Simulation summary

Crystal	Space group	Case	Method	Remark	Substitution energy [eV]
6R-tantalum diselenide	-	Bi replacing Se (BiSe) (site 1 of 4), 1 out of 16	SCAN+rVV10	-	1.8
enargite-type copper selenophosphate	-	Fe replacing Cu (FeCu) (site 2 of 2), 1 out of 12	DFT-PBEsol	-	0.7
ordered PbSe$_{0.25}$Te$_{0.75}$	Pmmm, no. 47	Bi replacing Pb (BiPb) (site 2 of 3), 1 out of 16	DFT-r2SCAN	doubtful	1.1
B2 PdCu	Pm$\bar{3}$m, no. 221	Hf replacing Cu (HfCu), 1 out of 16	rMS-RPBEl	doubtful: it includes the strain energy of another functional's geometry	-3.3
Pd$_3$In$_2$S$_2$	R$\bar{3}$m, no. 166	Se replacing S (SeS), 1 out of 8	DFT-r2SCAN	-	0.2
SnSi$_6$C$_2$Ge$_5$	P1, no. 1	As replacing Ge (AsGe) (site 1 of 5), 1 out of 10	DFT-r2SCAN	-	0.3
ZrNbCo$_4$	F$\bar{4}$3m, no. 216	W replacing Zr (WZr), 1 out of 4	rMS-RPBEl	doubtful: it includes the strain energy of another functional's geometry	0.8
Mg$_3$Cd$_2$HgS$_6$	Cm, no. 8	Au replacing Cd (AuCd) (site 2 of 2), 1 out of 6	DFT-r2SCAN	-	2.8
Sn$_2$Si$_9$C	P3m1, no. 156	P replacing Si (PSi) (site 6 of 9), 1 out of 27	DFT-r2SCAN	-	0.5
In2Ga2As3Sb	Pmm2	Zn substituting for Ga (next to 4 As), 1 in 8	GAM	doubtful	0.7
Ti$_2$Ru$_3$Ga	P$\bar{3}$m1, no. 164	In replacing Ga (InGa), 1 out of 6	DFT-r2SCAN	-	1.1
MgNi$_4$O$_8$	R$\bar{3}$m, no. 166	P replacing O (PO) (3-fold site), 1 out of 16	DFT-r2SCAN	not the ground state	2.6
In2Ga3Sb5	F222	Se substituting for Sb (next to 4 In and 2 Sb), 1 in 15	DFT (LDA)	doubtful: it includes the strain energy of another functional's geometry	-0.6
ordered Sn$_{0.5}$Ge$_{0.25}$Si$_{0.25}$	Pm, no. 6	Bi replacing Sn (BiSn) (site 4 of 6), 1 out of 12	DFT-r2SCAN	-	0.8
Ca$_2$TiPd$_3$Sb$_4$	C222, no. 21	P replacing Sb (PSb) (site 1 of 3), 1 out of 12	DFT-r2SCAN	doubtful: it includes the strain energy of another functional's geometry	0.1
calcium nitride	R$\bar{3}$c, no. 167	Bi replacing Ca (BiCa), 1 out of 18	DFT (LDA)	doubtful: it includes the strain energy of another functional's geometry	2.7
Ti$_2$CoCu$_3$Al$_2$	Pm, no. 6	Ga replacing Al (GaAl) (5-fold site), 1 out of 8	DFT-PBEsol	-	0.0
Ra$_2$ZnTeO$_6$	Fm$\bar{3}$m, no. 225	Cu replacing Zn (CuZn), 1 out of 4	DFT-PBEsol	-	2.4
YRh2Pt	C2/m	Al substituting for Pt (site 1 of 2), 1 in 9	DFT-HSE06	-	-0.2
Ti4NiC2	Cmcm	Fe substituting for Ni, 1 in 6	MACE-MPA-0 (machine-learned potential)	-	0.5
Fe$_{13}$Ge$_3$	Pm$\bar{3}$m, no. 221	Cu replacing Ge (CuGe), 1 out of 6	DFT-PBEsol	-	1.4
Ba3SrMg8	P3m1	La substituting for Ba (next to 3 Ba, 12 Mg and 1 Sr), 1 in 9	r2SCAN+SOC	doubtful: it includes the strain energy of another functional's geometry	0.1
Ca$_2$RhPdSn$_4$	Amm2, no. 38	Mn replacing Rh (MnRh), 1 out of 4	DFT-r2SCAN	doubtful	1.4
stannite-type Cu$_2$HgGeS$_4$	-	Pb replacing Cu (PbCu), 1 out of 8	N12	doubtful: it includes the strain energy of another functional's geometry	1.6
HfTaGe	I4/mmm, no. 139	Zn replacing Ge (ZnGe), 1 out of 10	DFT-PBEsol	-	1.8
CsCl-type YZn	-	Li replacing Zn (LiZn), 1 out of 16	DFT-PBEsol	-	0.7
L12 Ni$_3$Sn	-	Zr replacing Ni (ZrNi), 1 out of 24	DFT-PBEsol	-	0.3
TiMo$_3$S$_7$Se	Pm, no. 6	As replacing S (AsS) (site 6 of 7), 1 out of 28	DFT (LDA)	doubtful: it includes the strain energy of another functional's geometry	2.2
MgCu4Sn-type MgLaNi$_4$	-	Zn replacing Mg (ZnMg), 1 out of 4	DFT-PBEsol	-	0.1
BaIr$_2$	P4$_3$32, no. 212	Cu replacing Ir (CuIr), 1 out of 16	r2SCAN+SOC	doubtful: it includes the strain energy of another functional's geometry	1.3
BaBi$_2$F$_{12}$	P$\bar{1}$, no. 2	O replacing F (OF) (site 4 of 6), 1 out of 24	HSE06+D3(BJ)	doubtful: it includes the strain energy of another functional's geometry	3.4
fluorite-type PtAl2	Fm-3m	Bi substituting for Pt, 1 in 16	TM	doubtful: it includes the strain energy of another functional's geometry	2.8